Calculated properties

| Formula | Space group | Case | Theory | Lattice thermal conductivity within one 100 nm grain (a) [W/(m K)] | Lattice thermal conductivity within one 100 nm grain (b) [W/(m K)] | Lattice thermal conductivity within one 100 nm grain (c) [W/(m K)] |
|---|---|---|---|---|---|---|
| SrRuVO6 | P3 | at 300 K | r2SCAN | 3.9 | 3.9 | 2.2 |
| clinopyroxene NaInGe₂O₆ | - | at 600 K | r2SCAN | 1.4 | 1.5 | 2.3 |